formula; symmetry; system; functional; remark; principal ⁷³Ge hyperfine value (smallest in size) [MHz]; principal ⁷³Ge hyperfine value (middle in size) [MHz]; principal ⁷³Ge hyperfine value (largest in size) [MHz]
diamond-cubic Ge; Fd-3m; Sb on Ge's site next to a vacancy of Ge, at the measured lattice, charge -2, spin 1/2, about Cs symmetry, nucleus: Ge with 4 Ge at 2.46 to 2.53 Å, 2.53 Å from the atom with the most spin, mean of 2 alike; HSE; "probably depends on the cell's size; the isotropic part lacks core polarization"; -18.5; -19.2; -29.0
rutile GeO₂; No. 136; As_Ge, charge 0, spin 1/2, about D2h symmetry, nucleus: Ge with 6 O at 1.88 to 1.91 Å, 3.45 Å from the atom with the most spin, mean of 4 alike; HSE; "this charge is never the stable one; the isotropic part lacks core polarization"; -13.9; -14.0; -14.8